{"compound": "rhombohedral ErAuO2", "space_group": "R-3m", "method": "DFT (r2SCAN)", "remark": "4f moments left out", "total magnetic moment per atom [μB/atom]": 0.00}
{"compound": "orthorhombic Ru3GaGeAs", "space_group": "Amm2", "method": "DFT (r2SCAN)", "total magnetic moment per atom [μB/atom]": 0.00}
{"compound": "trigonal Al7Ge13Si4Te8", "space_group": "P3m1", "method": "optB86b-vdW", "remark": "the magnetic order is undecided", "total magnetic moment per atom [μB/atom]": 0.03}
{"compound": "triclinic Al8CO4N4", "space_group": "P1", "method": "DFT (r2SCAN)", "total magnetic moment per atom [μB/atom]": 0.00}
{"compound": "tetragonal SrMg2Rh2", "space_group": "I4/mmm", "method": "DFT (r2SCAN)", "total magnetic moment per atom [μB/atom]": 0.00}
{"compound": "monoclinic Sr6Pb12(OH)4S15Br2", "space_group": "Cm", "method": "vdW-DF3-opt2", "total magnetic moment per atom [μB/atom]": 0.00}
{"compound": "AcSBr", "space_group": "R-3m", "method": "DFT (r2SCAN)", "total magnetic moment per atom [μB/atom]": 0.00}
{"compound": "TaW2", "space_group": "P-3m1", "method": "DFT (r2SCAN)", "total magnetic moment per atom [μB/atom]": 0.00}
{"compound": "trigonal Zr3AsN3", "space_group": "P-31m", "method": "DFT (r2SCAN)", "total magnetic moment per atom [μB/atom]": 0.00}
{"compound": "Zn4In3Ga3As6Te4", "space_group": "P1", "method": "r2SCAN+rVV10", "total magnetic moment per atom [μB/atom]": 0.00}
{"compound": "monoclinic Fe2NiSb2", "space_group": "C2/m", "method": "DFT (r2SCAN)", "remark": "the magnetic order is undecided", "total magnetic moment per atom [μB/atom]": 1.08}
{"compound": "tetragonal PbGeO4", "space_group": "I41/a", "method": "r2SCAN+rVV10", "total magnetic moment per atom [μB/atom]": 0.00}
{"compound": "cristobalite-type phosphorus oxynitride", "space_group": "I212121", "method": "DFT (r2SCAN)", "total magnetic moment per atom [μB/atom]": 0.00}
{"compound": "monoclinic MgSn3O7", "space_group": "Cc", "method": "HSEsol", "total magnetic moment per atom [μB/atom]": 0.00}
{"compound": "trigonal Sc3Mg2Mo6In4C6", "space_group": "P-3c1", "method": "DFT (r2SCAN)", "total magnetic moment per atom [μB/atom]": 0.00}
{"compound": "orthorhombic K2TiO2(O2)", "space_group": "C2221", "method": "hybrid DFT (HSE06)", "total magnetic moment per atom [μB/atom]": 0.00}
{"compound": "Fe6O7", "space_group": "P1", "method": "r2SCAN+U+rVV10", "remark": "the magnetic order is undecided", "total magnetic moment per atom [μB/atom]": 0.08}
{"compound": "Pd2FeAl", "space_group": "I4/mmm", "method": "DFT (r2SCAN)", "total magnetic moment per atom [μB/atom]": 0.00}
{"compound": "tetragonal Na2BaCrO5", "space_group": "I4/mcm", "method": "DFT (r2SCAN)", "remark": "the magnetic order is undecided", "total magnetic moment per atom [μB/atom]": 0.00}
{"compound": "monoclinic CdZn2Cl5", "space_group": "C2/m", "method": "r2SCAN+rVV10", "total magnetic moment per atom [μB/atom]": 0.00}
{"compound": "rhombohedral Sc2In2N", "space_group": "R-3m", "method": "DFT (r2SCAN)", "total magnetic moment per atom [μB/atom]": 0.00}
{"compound": "tetragonal Cd2SnSiP4", "space_group": "I-4", "method": "DFT (r2SCAN)", "total magnetic moment per atom [μB/atom]": 0.00}
{"compound": "monoclinic Zn2SbN3 (zinc antimony nitride)", "space_group": "Cc", "method": "r2SCAN+rVV10", "total magnetic moment per atom [μB/atom]": 0.00}
{"compound": "trigonal Ba2Sr4Al3Sb3O18", "space_group": "P-3m1", "method": "DFT (r2SCAN)", "total magnetic moment per atom [μB/atom]": 0.00}